Calculated properties

compound	system	functional	remark	result
interstitial H near the interface of SiO2 on Si(110)	0.0 Å into the Si from interface 2, bonded to 1 O at charge +1, bonded to 1 Si at charge -1, Fermi level at the VBM of Si, against H2 molecules	HISS	one site in one model; a charge may be bound only by the small cell; not checked against measurements	formation energy (charge 0) 1.57 eV
CH2CHC bound to the Si-terminated (210) face of TiSi (unit cell with b < c < a)	-	r²SCAN+rVV10//rev-vdW-DF2	the same calculation in rev-vdW-DF2 missed its lab check	formation energy (against CH4(g) and H2(g)) 3.41 eV
atomic O adsorbed on Ru(0001) precovered with 1.9 acac per nm²	1.59 nm² cell, acac: acetylacetonate	rev-vdW-DF2	this method missed its lab check on clean surfaces	formation energy (against H2O(g) and H2(g)) -0.39 eV
CH2CHCH on O-precovered Mo(110) (9.1 O/nm²)	supercell area of 1.75 nm²	r²SCAN+rVV10//rev-vdW-DF2	the same calculation in rev-vdW-DF2 missed its lab check on clean surfaces	formation energy (against CH4(g) and H2(g)) 2.73 eV